Computed values

Calculations on CdRbF$_{3}$ [#186] with r2SCAN yield a net magnetization of 0.00 μB per atom.